DFT results

- adlayer of Cp on Ni-terminated δ-Ni2Si(100) (axes b < a < c), lateral cell area: 1.57 nm²: optB88-vdW//rev-vdW-DF2 (remark: not checked against measurements; at best metastable in rev-vdW-DF2; a forced packing, past saturation) mean formation energy per adsorbate (5.1 per nm², against CH4(g) and H2(g)) 5.80 eV
- an adlayer of NH on Si/Ti-terminated C54-TiSi2(131) (axes a < b < c), 1.11 nm² cell: optB88-vdW//rev-vdW-DF2 (remark: not checked against measurements; the surface itself rearranges; at best metastable in rev-vdW-DF2; a forced packing, past saturation) mean formation energy per adsorbate (17.2 per nm², against NH3(g) and H2(g)) -0.35 eV
- I-covered Cu(111) surface (atomic I adlayer), lateral cell area: 0.9 nm²: optB88-vdW//rev-vdW-DF2 mean formation energy per adsorbate (1.1 per nm², against I2(g)) -1.72 eV, mean formation energy per adsorbate (2.2 per nm², against I2(g)) -1.74 eV, mean formation energy per adsorbate (3.3 per nm², against I2(g)) -1.75 eV, mean formation energy per adsorbate (4.4 per nm², against I2(g)) -1.75 eV, mean formation energy per adsorbate (5.5 per nm², against I2(g)) -1.64 eV, mean formation energy per adsorbate (6.7 per nm², against I2(g)) -1.48 eV
- CHC adlayer on the Si-terminated NiSi2 (111) facet, lateral cell area: 1.15 nm²: RPBE//rev-vdW-DF2 (remark: not checked against measurements; the surface itself rearranges) mean formation energy per adsorbate (6.1 per nm², against CH4(g) and H2(g)) 4.16 eV, mean formation energy per adsorbate (7.8 per nm², against CH4(g) and H2(g)) 4.28 eV, mean formation energy per adsorbate (8.7 per nm², against CH4(g) and H2(g)) 4.37 eV, mean formation energy per adsorbate (13.0 per nm², against CH4(g) and H2(g)) 4.57 eV
- adsorbed layer of Br atoms on Si-terminated Mo3Si(110), lateral cell area: 1.35 nm²: optB88-vdW//rev-vdW-DF2 (remark: not checked against measurements; the surface itself rearranges; lies above a mixture of thinner and denser layers in rev-vdW-DF2) mean formation energy per adsorbate (9.6 per nm², against Br2(g)) -1.33 eV
- CHC adlayer on the Ru(10-11) surface, lateral cell area: 0.93 nm²: RPBE//rev-vdW-DF2 mean formation energy per adsorbate (1.1 per nm², against CH4(g) and H2(g)) 2.25 eV, mean formation energy per adsorbate (2.2 per nm², against CH4(g) and H2(g)) 2.25 eV, mean formation energy per adsorbate (3.2 per nm², against CH4(g) and H2(g)) 2.26 eV, mean formation energy per adsorbate (4.3 per nm², against CH4(g) and H2(g)) 2.40 eV, mean formation energy per adsorbate (5.4 per nm², against CH4(g) and H2(g)) 2.52 eV, mean formation energy per adsorbate (6.5 per nm², against CH4(g) and H2(g)) 2.67 eV
- CH3O adlayer on the Al/Ni-terminated NiAl(110) surface, lateral cell area: 0.94 nm²: rev-vdW-DF2 (remark: not checked against measurements; the surface itself rearranges; at best metastable in rev-vdW-DF2; may be far too high, as forms that rebuild the surface were set aside) mean formation energy per adsorbate (12.8 per nm², against CH4(g), H2O(g) and H2(g)) 0.75 eV
- Al(CH3) adlayer on the W(110) surface, lateral cell area: 1.14 nm²: r²SCAN+rVV10//rev-vdW-DF2 (remark: not checked against measurements; lies above a mixture of thinner and denser layers in rev-vdW-DF2) mean formation energy per adsorbate (3.5 per nm², against Al(s), CH4(g) and H2(g)) -1.06 eV